When a sheet of MoTlOI4 (C2) (1 layer) is calculated with rVV10 (remark: not the ground state), the valence band maximum below the vacuum level is 5.72 eV.
We ran r²SCAN on monoclinic cobalt metagermanate(001) (slab thickness = 4.9 Å) and found that its valence band maximum below the vacuum level is 5.76 eV.
We ran LDA on orthorhombic ordered In0.4Ga0.2Al0.4As(010) (Imm2, #44) (slab thickness = 6.2 Å) and found that its valence band maximum below the vacuum level is 5.17 eV.
When neutral antisite titanium on the zirconium sublattice in a sheet of ordered Zr0.5Ti0.5I2 (36-atom supercell) is calculated with PBEsol, the valence band maximum below the vacuum level is 4.10 eV.
When the (11-20) surface of RbTmO2 (R-3m) (3.4 Å film) is calculated with r²SCAN, the valence band maximum below the vacuum level is 3.52 eV.
We ran PBEsol on the (100) surface of AlGa2N3 (Cmc21) (9.5 Å film) and found that its valence band maximum below the vacuum level is 6.00 eV.
When orthorhombic ordered Cd0.4Zn0.6S0.8Se0.2(100) (Imm2, #44) (slab thickness = 7.9 Å) is calculated with LDA, the valence band maximum below the vacuum level is 6.11 eV.
We ran r²SCAN on tetragonal magnesium boron nitride(110) (P4/mmm, #123) (slab thickness = 6.5 Å) and found that its valence band maximum below the vacuum level is 3.96 eV.
We ran LDA on a sheet of Hf3TiS2Se6 (C2) (2 layers) and found that its valence band maximum below the vacuum level is 5.73 eV.
We ran r²SCAN on a two-dimensional crystal of monoclinic Hf3PtS8 (P2/m, #10) (1-layer slab) and found that its valence band maximum below the vacuum level is 6.53 eV.
We ran WC on tetragonal ordered In0.2Al0.8P0.2Sb0.8(100) (I-4, #82) (slab thickness = 9.6 Å) and found that its valence band maximum below the vacuum level is 4.81 eV.
We ran PBEsol on orthorhombic Cd2ZnSeTe2(100) (Cmc21, #36) (slab thickness = 13.2 Å) and found that its valence band maximum below the vacuum level is 5.39 eV.
When orthorhombic BaAg2GeS4(001) (I222, #23) (slab thickness = 15.9 Å) is calculated with LDA, the valence band maximum below the vacuum level is 5.24 eV.
We ran r²SCAN on the (110) surface of Cu2O3 (Fdd2) (11.2 Å film) and found that its valence band maximum below the vacuum level is 7.27 eV.
When a sheet of BiRhBr6 (C2) (1 layer) is calculated with LDA, the valence band maximum below the vacuum level is 6.46 eV.
We ran PBEsol on orthorhombic FrPbBi(010) (Imm2, #44) (slab thickness = 14.3 Å) and found that its valence band maximum below the vacuum level is 3.46 eV.